First-principles data

With transition-state theory on ωB97M-V//PBE0-D3(BJ), we obtain for the gas-phase reaction SiF3(NHMe) → SiHF3 + HN=CH2 (remark: not checked against measurements) a log10 of the high-pressure rate constant in s⁻¹ (200 °C) of -24.8. Calculations on the gas-phase reaction Zr(NiPr2)(OMe)3 → ZrH(OMe)3 + iPrN=CMe2 with transition-state theory on ωB97M-V//PBE0-D3(BJ) (remark: not checked against measurements; the saddle lies below the separated products) yield a log10 of the high-pressure rate constant in s⁻¹ (300 °C) of -1.5 and a log10 of the high-pressure rate constant in s⁻¹ (400 °C) of 0.7.